At the r2SCAN+rVV10 level, amorphous Si55Ge19Nb15Ga11 oxide (remark: a learned potential made the glass) shows a 300 K min. thermal conductivity (Cahill-Pohl) of 0.84 W/m·K, a Cahill–Pohl κ$_{min}$ in the high-temperature limit of 0.92 W/m·K, a longitudinal sound speed c$_{L}$ of 4.66 km s⁻¹ and a v$_{T}$ of 2.74 km s⁻¹.
According to r2SCAN+rVV10, amorphous Ti$_{0.49}$Ta$_{0.31}$Al$_{0.2}$O$_{2.055}$ (remark: a learned potential made the glass) has a 300 K min. thermal conductivity (Cahill-Pohl) of 1.0 W/m·K, a Cahill–Pohl κ$_{min}$ in the high-temperature limit of 1.2 W/m·K, a longitudinal sound speed c$_{L}$ of 5.20 km s⁻¹ and a v$_{T}$ of 2.86 km s⁻¹.
According to r2SCAN+rVV10, amorphous Al56Zr26Hf18 oxynitride with 50% N (remark: a learned potential made the glass) has a 300 K min. thermal conductivity (Cahill-Pohl) of 1.2 W/m·K, a Cahill–Pohl κ$_{min}$ in the high-temperature limit of 1.4 W/m·K, a longitudinal sound speed c$_{L}$ of 6.45 km s⁻¹ and a v$_{T}$ of 3.47 km s⁻¹.
According to r2SCAN+rVV10, amorphous Si$_{0.56}$Al$_{0.23}$Mg$_{0.21}$O$_{1.675}$ (remark: a learned potential made the glass) has a 300 K min. thermal conductivity (Cahill-Pohl) of 1.2 W/m·K, a Cahill–Pohl κ$_{min}$ in the high-temperature limit of 1.4 W/m·K, a longitudinal sound speed c$_{L}$ of 6.31 km s⁻¹ and a v$_{T}$ of 3.64 km s⁻¹.